DFT results

Crystal & Space group & Case & Functional & Remark & Result \\
\hline
Co2 V1 & C2/m, No. 12 & - & MACE-MPA-0 (machine-learned potential) & - & volume 11.2 Å³ per atom \\
Hf1 Pt1 Te6 Zr1 & P3m1, No. 156 & neutral missing tellurium atom (site 3 of 6), 36-atom cell & optB86b-vdW & doubtful: the average over energy may be far from the value at the Fermi level itself, and can even change the other way & density of states within about 0.4 eV of the Fermi level 0.396 states/eV per atom \\
Ag1 Pd6 Pt1 & P4/mmm, No. 123 & neutral missing palladium atom (next to 2 Ag, 8 Pd and 2 Pt), 32-atom cell, from the pure elements & r2SCAN+SOC & doubtful: it includes the strain energy of another functional's geometry & formation energy 1.26 eV \\
Ag1 Au1 Pt1 Zn1 & P4mm, No. 99 & (110) surface plane, 4.1 Å film & r2SCAN+SOC & - & calculated band gap 0.00 eV \\
CsNiBr3 & P63/mmc & (11-20) surface, 7.4 Å film & hybrid DFT (HSE06) & - & calculated band gap 3.58 eV \\
Nb2PtAl3 & P63/mmc & - & PET-MAD-S 1.6 (machine-learned potential) & - & shear modulus (Hill average) 110.1 GPa; Young's modulus (Hill average) 270.8 GPa; elastic constant C11 302.4 GPa; elastic constant C12 74.19 GPa; elastic constant C13 97.02 GPa; elastic constant C33 371.4 GPa \\
Sb4 Te3 & R$\bar{3}$m, No. 166 & (11$\bar{2}$0) surface plane, 4.3 Å film & DFT (PBEsol) & - & work function 4.19 eV \\
WC-type tungsten mononitride & - & zinc atom occupying a tungsten lattice site, 1 in 18 & DFT (r2SCAN) & - & lattice constant a 2.852 Å; lattice constant c 2.894 Å; mean distance from the doped site to its 6 nearest neighbours 2.249 Å; change in volume per atom 0.049 % \\
N6 Zn1 & C2, No. 5 & germanium atom occupying a nitrogen lattice site (site 6 of 8), 1 in 48 & DFT (PBEsol) & - & net spin moment of the cell 1 μB; largest spin moment on one atom 0.188 μB \\
Au1 Ir1 Ti4 & P4/mmm, No. 123 & (110) surface plane, 4.3 Å film & BLYP & - & density of states within about 0.2 eV of the Fermi level 1.846 states/eV per atom \\
Ta2NbCr5N4 & P4mm & neutral N vacancy (next to 5 Cr and 1 Ta), 48-atom cell, from the pure elements & MACE-MPA-0 (machine-learned potential) & - & formation energy 1.44 eV \\
Te1 Ti3 & Pm$\bar{3}$m, No. 221 & (111) surface plane, 14.1 Å film & hybrid DFT (HSE06) & - & work function 3.82 eV \\
Ag3 Al5 & P4mm, No. 99 & neutral missing silver atom (site 3 of 3), 32-atom cell, Al-rich & DFT (LDA) & doubtful: it includes the strain energy of another functional's geometry & formation energy 0.87 eV \\
Ca2AgCu2 & C2/c & (010) surface, 11.1 Å film & DFT (r2SCAN) & - & work function 3.10 eV \\
MgZn5B2N6 & I4/mmm & - & DFT (PBEsol) & - & reflectance at 589 nm 19.00 %; refractive index at 589 nm 2.538; extinction coefficient at 589 nm 0.128; refractive index at 193 nm 2.478; extinction coefficient at 193 nm 1.516 \\
ordered Hf$_{0.6}$Ti$_{0.4}$S$_2$ & - & phosphorus atom occupying a sulfur lattice site (site 3 of 5) in a sheet, 1 in 20 & vdW-DF & doubtful & work function 6.35 eV \\
Y3MnAl3Si2 & P-62m & (10-10) surface, 17.7 Å film & DFT (r2SCAN) & not the ground state & density of states within about 0.2 eV of the Fermi level 0.415 states/eV per atom; spin polarisation near the Fermi level -34.20 %; largest spin moment on one atom 3.044 μB \\
K1 O6 Pb2 Ru1 & P2$_1$/c, No. 14 & (010) surface plane, 12.5 Å film & hybrid DFT (HSE06) & doubtful & work function 5.46 eV \\
ordered AlAs$_{0.2}$Sb$_{0.8}$ & Imm2, No. 44 & (100) surface plane, 6.4 Å film & hybrid DFT (HSE06) & - & calculated band gap 0.63 eV \\
K3 Pd4 Rb5 S4 Se4 & P1, No. 1 & - & DFT (r2SCAN) & doubtful & hole mass (harmonic mean over directions) 1.298 m_e \\
As1 Sc1 Se1 Y1 & R3m, No. 160 & neutral missing scandium atom, 28-atom cell, from the pure elements & PET-OMAD-S (machine-learned potential) & - & formation energy 3.22 eV \\
ordered Hf$_{0.5}$Zr$_{1.5}$S$_3$ & C2/m, No. 12 & carbon atom occupying a sulfur lattice site (site 2 of 2), 1 in 18 & AM05 & doubtful: it includes the strain energy of another functional's geometry & substitution energy 3.04 eV \\
LaSeO3F & P-1 & - & DFT (r2SCAN) & - & hole mass (harmonic mean over directions) 2.219 m_e \\
Li1 O6 Pb2 Ru1 & P2$_1$/c, No. 14 & nitrogen atom occupying an oxygen lattice site (site 3 of 3), 1 in 24 & DFT (r2SCAN) & - & substitution energy 3.37 eV \\